{"compound": "clean Si(001)-2x1", "system": "reaction GeH3CH3(g) → GeH2CH3* + H* (dissociative adsorption) at facing atoms of two dimer rows (bare Si and bare Si), in-plane supercell area 2.36 nm²", "method": "r2SCAN+rVV10", "remark": "not checked against measurements; a state with two lone dangling bonds may have a lower, spin-polarized form", "reaction energy (from the separated reactants to the product) [eV]": -2.29}
{"compound": "SiHCl₃* → SiHCl₂* + Cl* on the Si-terminated CoSi₂(111) surface with 6.3 CH₂CHCH₂/nm² preadsorbed", "system": "slab cell with a surface area of 1.12 nm²", "method": "optB88-vdW//rev-vdW-DF2", "remark": "not checked against measurements; the surface itself rearranges; the layer rearranges into a higher form than its reference, and a lower one may exist; an adsorbed state may be short-lived; the search may have missed a lower arrangement of the layer", "reaction energy (each species adsorbed separately) [eV]": 1.31}